HSE06 predicts that the (V_N–Mn_Ga) defect complex in alpha-gallium mononitride (charge +2, spin 3/2, about Cs symmetry, nucleus: Ga with 3 N at 1.89 Å, 3.45 Å from the atom with the most spin) (remark: may be spin-contaminated; the isotropic part lacks core polarization) has an isotropic ⁶⁹Ga hyperfine coupling a of -1.29 MHz and an axial ⁶⁹Ga hyperfine coupling b (A∥ = a + 2b) of -7.32 MHz.